First-principles data

With DFT (PBE), we obtain for Au2ScGaS4 (P-3m1) a bulk modulus of 65 GPa. Calculations on ZnAl7 (R-3m) with PET-MAD-S 1.6 (machine-learned potential) (remark: without LO-TO splitting) yield a top optical phonon of 333 cm⁻¹.